Calculated properties

HSE06 + one-dimensional multiphonon theory predicts that the Si–vacancy complex (Si_Ga–V_Ga) in wurtzite gallium nitride [#186] (net spin 1 μB at charge -1 and 0 μB at charge -2) (remark: such values missed their lab check badly, and real capture can be far faster) has an electron capture cross-section σ_n at 300 K via direct multiphonon emission, defect charge q = -1 before capture of 1.8e-20 cm², an electron capture cross-section σ_n at 150 K via direct multiphonon emission, defect charge q = -1 before capture of 3e-21 cm², an electron capture cross-section σ_n at 450 K via direct multiphonon emission, defect charge q = -1 before capture of 5.9e-20 cm², a C_n (300 K, direct multiphonon capture, defect charge q = -1 before capture) of 4.8e-13 cm³/s and an E_a of the electron capture cross section around 300 K, defect initially in charge state -1 of 0.07 eV. HSE06 + one-dimensional multiphonon theory gives the Ga–vacancy complex (Ga_Si–V_Si) in 4H-silicon carbide [#186] (on the hexagonal site of Si and the hexagonal site of Si, net spin 2 μB at charge -1 and 3 μB at charge -2) (remark: the same atoms are lower as another defect; the spin is unsure; may be a broken-symmetry spin state; the pair isn't bound at some charges; other routes probably dominate; such values missed their lab check badly, and real capture can be far faster) a hole capture cross-section σ_p at 300 K via direct multiphonon emission, defect charge q = -2 before capture of 3.4e-23 cm², a hole capture cross-section σ_p at 150 K via direct multiphonon emission, defect charge q = -2 before capture of 3.3e-23 cm², a hole capture cross-section σ_p at 450 K via direct multiphonon emission, defect charge q = -2 before capture of 7.1e-23 cm², a C_p (300 K, direct multiphonon capture, defect charge q = -2 before capture) of 3.1e-16 cm³/s and an E_a of the hole-capture cross-section σ_p(T) around 300 K (initial charge state q = -2) of 0.03 eV.